Task: estimate the r2SCAN+rVV10 result for NbS4 in P-1, triclinic.
Answer: theoretical least direct gap 1.30 eV

Q: What does hybrid DFT (HSE06) give for CuAsO3 in C2/m, monoclinic?
A: The theoretical least direct gap is 1.27 eV.

Q: What does r2SCAN+U give for BaYCuFeO5 in P4mm, tetragonal?
A: The theoretical least direct gap is 1.27 eV.

Task: estimate the hybrid DFT (HSE06) result for Li3CaCuTe3 in R3m, rhombohedral.
Answer: theoretical least direct gap 2.77 eV